DFT results

compound, space group, case, theory, remark, a_iso(²⁷Al) [MHz], ²⁷Al anisotropic hyperfine constant b (A∥ = a + 2b) [MHz]
α-Al2O3, R-3c, "La on Al's site next to La on Al's site, charge +1, spin 1/2, about C1 symmetry, nucleus: Al with 6 O at 1.80 to 2.01 Å, 1.96 Å from the atom with the most spin", DD-PBE0 on HSE06 geometries, the isotropic part lacks core polarization, -16.2, 0.47
aluminium nitride, -, "C substitutional on N complexed with a Ga substitutional on Al (C_N–Ga_Al), charge 0, spin 1/2, about C1 symmetry, nucleus: Al with 3 N at 1.87 to 1.89 Å and 1 C at 2.04 Å, 2.04 Å from the atom with the most spin", DD-PBE0 on HSE06 geometries, the isotropic part lacks core polarization, 55.4, 18.9